Computed values

Within r2SCAN+rVV10, Pb(Tl) in Ca1 O4 Tl2 (Cmcm) (1 in 12) is found to have a theoretical maximum gap around the Fermi energy of 0.281 eV and a theoretical gap between the highest occupied and lowest unoccupied levels of 0.000 eV.
Neutral V(O) (site 2 of 8) in ordered Mg0.25Cd0.375Zn0.375O (Pm) (32-atom cell) was studied in DD-r2SCANH, where its theoretical maximum gap around the Fermi energy equals 2.003 eV and its theoretical gap between the highest occupied and lowest unoccupied levels equals 2.003 eV.
Au(Ge) (next to 3 Se and 3 Te) in ordered Sn0.5Ge0.5Se0.25Te0.75 (R3m) (1 in 8) was studied in rev-vdW-DF2, where its theoretical maximum gap around the Fermi energy equals 0.344 eV and its theoretical gap between the highest occupied and lowest unoccupied levels equals 0.000 eV.
Within HSE06, C(P) (site 4 of 6) in ordered Ga0.625Al0.375P0.75As0.25 (Cm) (1 in 12) is found to have a theoretical maximum gap around the Fermi energy of 1.829 eV and a theoretical gap between the highest occupied and lowest unoccupied levels of 0.000 eV.